Compound; Functional; Remark; Rate constant k(25 °C) per path for descent of the step by hopping [s⁻¹]; Rate constant k(100 °C) per path for descent of the step by hopping [s⁻¹]; Rate constant k(250 °C) per path for descent of the step by hopping [s⁻¹]; Rate constant k(400 °C) per path for descent of the step by hopping [s⁻¹]
isolated Pt(ads) at step B (triangular microfacet) of Cu(111); transition-state theory on r²SCAN+rVV10; "this method missed its lab check on barriers; the adatom is metastable, as it's lower once it enters or rearranges the surface"; 2.1e-05; 0.051; 360; 50000
isolated Cu(ads) at step B (triangular microfacet) of Ru(0001); transition-state theory on PBEsol; the same calculation in r2SCAN+rVV10 missed its lab check on barriers; 210; 21000; 4e+06; 7.3e+07
lone rhodium adatom at a B step on Rh(111) whose edge has silver in every second site; transition-state theory on PBEsol; "the same calculation in r2SCAN+rVV10 missed its lab check on barriers; the adatom is metastable, as it's lower once it enters or rearranges the surface; the added element's arrangement is assumed"; 3.3e-13; 3.4e-08; 0.017; 26
one adsorbed Ir atom at an A-type step (square microfacet) of Ir(111) with an alternating Ir–Sn step edge; transition-state theory on r²SCAN+rVV10; "this method missed its lab check on barriers; the adatom is metastable, as it's lower once it enters or rearranges the surface; the added element's arrangement is assumed"; 1.8e-05; 0.051; 460; 71000
Mo/Mo(110), single adatom at a close-packed step with alternating Mo and Ag edge atoms; transition-state theory on RPBE with r²SCAN+rVV10's prefactor; "the same calculation in r2SCAN+rVV10 missed its lab check on barriers; the adatom is metastable, as it's lower once it enters or rearranges the surface; the added element's arrangement is assumed"; 1.7e-20; 6.2e-14; 1.9e-06; 0.027